DFT results

PBE run on AgRu in P-6m2 finished: energy of formation = 0.58 eV per atom
PET-OMat-S (machine-learned potential) run on AuNiSi2 in Pmn2_1 finished: energy of formation = -0.09 eV per atom
PET-MAD-S 1.6 (machine-learned potential) run on Ga3Pd4Si in R3 finished: energy of formation = -0.63 eV per atom
r2SCAN run on wurtzite cadmium(II) telluride, Cmc21 symmetry before relaxation finished: energy of formation = -0.56 eV per atom [experiment: CdTe (zincblende, F-43m): formation enthalpy -22.1 kcal/mol]
WC run on Hf3ScSi8Ti4 in Pm (remark: doubtful: it includes the strain energy of another functional's geometry) finished: energy of formation = -0.85 eV per atom
PBE run on ScTaO4 in Cmc21 (remark: doubtful: it includes the strain energy of another functional's geometry) finished: energy of formation = -3.15 eV per atom
LDA run on HfS3SeW in P3m1 finished: energy of formation = -1.11 eV per atom
PET-OMAD-S (machine-learned potential) run on BBrN2Sr2 in R-3m finished: energy of formation = -1.49 eV per atom
vdW-DF-cx run on Co7Pd in Fmmm finished: energy of formation = 0.07 eV per atom
rVV10 run on Sr2TaSnO6 in P4/mmm (remark: doubtful: it includes the strain energy of another functional's geometry) finished: energy of formation = -2.72 eV per atom
PBE run on Cu5S2Se2Te in R3m finished: energy of formation = -0.12 eV per atom
PET-OMat-S (machine-learned potential) run on GaMn3 in Pm-3n finished: energy of formation = -0.05 eV per atom
BLYP run on TiC3O8 in C2 (remark: doubtful: it includes the strain energy of another functional's geometry) finished: energy of formation = -1.35 eV per atom
PBEsol run on HgLuV in Fmm2 finished: energy of formation = 0.01 eV per atom
PET-OMat-S (machine-learned potential) run on Hf2TiNbN4 in Pmmm finished: energy of formation = -1.59 eV per atom
r2SCAN+rVV10 run on N7Sc5Y2 in C2/m (remark: doubtful: it includes the strain energy of another functional's geometry) finished: energy of formation = -2.18 eV per atom